Calculated properties

[r2SCAN+rVV10] C₃₂H₁₆GeI₄N₈ [P1̄]: germanium electric field gradient (V_zz) = 8.09 ×10²¹ V/m², germanium electric field gradient (EFG) asymmetry parameter = 0.09, absolute value of the nuclear quadrupole coupling constant of germanium = 38.3 MHz, highest Ge NQR frequency = 6.38 MHz
[r²SCAN] lead magnesium iridium oxide Pb₂MgIrO₆ [P2₁/c]: resistivity × MFP, worst axis = 362 ×10⁻¹⁶ Ω m²
[r²SCAN] Ti₄FePd₃ intermetallic [P4/mmm] (remark: metallic, and in good metals electrons carry most of the heat): Pugh ratio (K/G) = 2.66, longitudinal elastic wave velocity (v_l) = 5.40 km/s, transverse sound velocity = 2.70 km/s, average elastic wave velocity v_m = 3.03 km/s, Debye temperature = 367 K, κ_ph,min = 0.99 W/m·K
[r²SCAN] Mn₂CrGa intermetallic [P4/mmm]: real dielectric function ε_1(633 nm) = -0.71, imaginary part of the dielectric function at 633 nm = 18
[r2SCAN+rVV10] scandium bromide ScBr₃ [R3̄]: valence-band separation E_v1 − E_v2 = 0.00 eV
[r2SCAN+rVV10] cesium mercury zirconium selenide Cs₂HgZrSe₄ [Fddd]: nearest-neighbour bond length d(Zr–Se) = 2.54 Å, nearest-neighbour bond length d(Hg–Se) = 2.68 Å, nearest-neighbour bond length d(Cs–Se) = 3.72 Å
[r²SCAN] Ba3Sr4In [P4/mmm]: modulus of rigidity (G) = 8.6 GPa, Young's modulus = 21.1 GPa, Poisson ratio = 0.22, ρ = 3.37 g cm⁻³, B = 12.6 GPa, elastic anisotropy index Aᵁ = 0.76
[r²SCAN] monazite-type PrVO₄: valence-band hole effective mass at an angle of 6° to the reciprocal axis a* = 3.5 m0, hole effective mass along the b axis = 3.8 m0, effective mass of holes at 6° to the c-axis = 11 m0
[r²SCAN] ordered In₀.₅Al₀.₅F₃ [P3̄1c]: n(In 5s) per atom summed over filled states = 0.4, occupied In 5s band center relative to the valence band maximum = -4.51 eV, n(In 5p) per atom summed over filled states = 0.5, occupied In 5p band center relative to the valence band maximum = -2.74 eV, n(Al 3p) per atom summed over filled states = 0.5, occupied Al 3p band center relative to the valence band maximum = -2.85 eV
[r²SCAN] SrLaPdAg intermetallic [Amm2]: volume-normalised absorption cross-section of a small spherical particle in water over 400–700 nm = 26 μm²/μm³, volume-normalised absorption cross-section of a small spherical particle in water over 700–1350 nm = 8.6 μm²/μm³
[r2SCAN+U+rVV10 shifted to the HSE06 gap] thallium nickel cobalt chloride TlNiCoCl₆ [P312]: RI (long-wavelength limit) = 2.04, ε_inf = 4.17, index of refraction n for 589 nm light = 2.18, long-wavelength birefringence = 0.025, optical anisotropy Δn (589 nm) = 0.046, threshold energy for direct absorption of 1 per micrometer = 2.74 eV
[r2SCAN+rVV10] francium chromium sulfide Fr₄CrS₄ [P4₂/nmc]: mean atoms-in-molecules (AIM) basin volume for Fr = 44.2 Å^3, mean atoms-in-molecules (AIM) basin volume for Cr = 10.2 Å^3, mean atoms-in-molecules (AIM) basin volume for S = 36.9 Å^3